According to DFT-r2SCAN, Ga substituting for Si (site 2 of 5) in Si4C (Imm2) (1 in 40) has a substitution energy E<sub>sub</sub> of 0.53 eV.